First-principles data

Within LAK on r2SCAN geometries, an H atom (of a hydroxyl; nearest O at 0.973 and 2.20 Å; its O has In at 2.12 Å (which has 5 O), Zn at 2.17 Å (5 O), In at 2.37 Å (6 O)) at interstitial H (charge +1; as a hydroxyl; nearest metals Ga at 2.6 Å, Zn at 2.7 Å, In at 2.7 Å, In at 3.0 Å and In at 3.0 Å) in InGaZnO4 quenched into the amorphous state at 270 K ps⁻¹ (remark: such values missed their lab check, which had only other elements; a learned potential made the glass; includes a lasting rearrangement of the glass) is found to have a quadrupole coupling C_Q of ²H of 0.273 MHz and a field-gradient asymmetry η of 0.01.